Simulation summary

crystal & system & theory & remark & Franck–Condon (vertical) transition level from charge 0 to +1, above E$_{v}$ of a-In$_{2}$O$_{3}$ [eV] & relaxation energy after the vertical transition from charge 0 to +1 [eV] & configuration coordinate displacement ΔQ for the +1/0 transition [amu^½ Å] \\
\hline
a-HfO$_{2}$/a-In$_{2}$O$_{3}$ interface with a nearby oxygen vacancy & 6.5 Å into the amorphous In2O3 from interface 1, at a site bonded to 4 In & HSE & one site in one model; one charge is only metastable; the glass itself may hold the carrier; a charge may be bound only by the small cell; this method missed its lab check; includes rebonding & 1.78 & 0.69 & 11.2 \\